When IrNa2O6Y (space group P21/c) is calculated with r²SCAN, the DOS(EF) (with SOC) is 0.40 per eV per atom and the cohesive energy per atom with spin-orbit coupling (SOC) is 4.80 eV/atom.
When Pd2Rb2S4U (space group C2/m) is calculated with r²SCAN, the DOS(EF) (with SOC) is 0.33 per eV per atom.
We ran r²SCAN on GaInPt (space group P-62m) and found that its DOS(EF) (with SOC) is 0.40 per eV per atom.
When ThCr2Si2-type Co2S2Tl (space group I4/mmm) is calculated with r²SCAN, the DOS(EF) (with SOC) is 0.39 per eV per atom.
When Au2Se (space group P4/nmm) is calculated with r2SCAN+rVV10, the DOS(EF) (with SOC) is 0.008 per eV per atom.
When Sr2IrPdGa4 (space group Amm2) is calculated with r²SCAN, the DOS(EF) (with SOC) is 0.47 per eV per atom.
When ReSiTa (space group Ima2) is calculated with r²SCAN, the DOS(EF) (with SOC) is 0.33 per eV per atom.
When Au2Ca3Ge4Pd2 (space group Immm) is calculated with r²SCAN, the DOS(EF) (with SOC) is 0.47 per eV per atom.
We ran r²SCAN on Cu2PtZn3 (space group P-3m1) and found that its DOS(EF) (with SOC) is 0.28 per eV per atom and its cohesive energy per atom with spin-orbit coupling (SOC) is 3.17 eV/atom.
When MoTa2 (space group P4/mmm) is calculated with r²SCAN, the DOS(EF) (with SOC) is 0.87 per eV per atom.
When Pd2Ag2Bi (space group C2/m) is calculated with r²SCAN, the DOS(EF) (with SOC) is 0.37 per eV per atom.
When Ag5Au4Pt (space group P4/mmm) is calculated with r²SCAN, the DOS(EF) (with SOC) is 0.29 per eV per atom.
We ran r²SCAN on AuGdPdSi2 (space group I-4m2) and found that its DOS(EF) (with SOC) is 0.30 per eV per atom.
We ran r²SCAN on VW (space group Cmmm) and found that its DOS(EF) (with SOC) is 0.94 per eV per atom and its cohesive energy per atom with spin-orbit coupling (SOC) is 6.18 eV/atom.
We ran r2SCAN+rVV10 on Cl5HgOs (space group P-1) and found that its DOS(EF) (with SOC) is 0.33 per eV per atom.
We ran r²SCAN on CoAu5 (space group P4/mmm) and found that its DOS(EF) (with SOC) is 0.38 per eV per atom.
We ran r²SCAN on TaNbPdPt (space group P4mm) and found that its DOS(EF) (with SOC) is 0.54 per eV per atom.
When CoLa8Pt2Rh (space group P2/m) is calculated with r²SCAN, the DOS(EF) (with SOC) is 0.72 per eV per atom and the cohesive energy per atom with spin-orbit coupling (SOC) is 4.79 eV/atom.
We ran r²SCAN on Pd9PtSc2 (space group P4/mmm) and found that its DOS(EF) (with SOC) is 0.68 per eV per atom.
We ran r²SCAN on ErHg (space group Pm-3m) and found that its DOS(EF) (with SOC) is 0.62 per eV per atom.
When MgPd2Bi (space group P4/mmm) is calculated with r²SCAN, the DOS(EF) (with SOC) is 0.40 per eV per atom.
When GaIrTaTc (space group F-43m) is calculated with r²SCAN, the DOS(EF) (with SOC) is 0.03 per eV per atom.
We ran r²SCAN on AlAu3La3 (space group C2/m) and found that its DOS(EF) (with SOC) is 0.80 per eV per atom.
We ran r²SCAN on Y10IrAl3 (space group P63/mmc) and found that its DOS(EF) (with SOC) is 0.91 per eV per atom and its cohesive energy per atom with spin-orbit coupling (SOC) is 4.54 eV/atom.